Calculated properties

formula, method, remark, thermochemical onset at 0 K [eV]
the gas-phase dissociative ionization e⁻ + VOBr3 → VOBr2⁺ + Br + 2 e⁻, ωB97M-V//ωB97X-D3(BJ), not checked against measurements, 12.16
dissociative electron attachment to gas-phase MnBr(CO)2 producing MnBr(CO)⁻ and CO, CCSD(T)//ωB97X-D3(BJ), not checked against measurements, -0.65